When Cs3Au3Sb2 (R-3m) is calculated with r2SCAN, the density is 6.80 g/cm³, the energy above competing phases is -40 meV/atom and the cohesive energy is 2.76 eV/atom.